Calculated properties

amorphous InGaZnO4, O atom (bonded to 1 In, 1 Ga and 2 Zn; 3.03 Å from the defect) at an O vacancy (charge 0; the missing O was bonded to 1 In and 3 Zn; nearest metals Zn at 1.6 Å, In at 1.7 Å, Zn at 1.8 Å, Zn at 2.8 Å and Zn at 3.3 Å) | HSE06 on r²SCAN geometries (remark: such values missed their lab check; a learned potential made the glass; includes a lasting rearrangement of the glass) | ¹⁷O QCC (C_Q): 2.28 MHz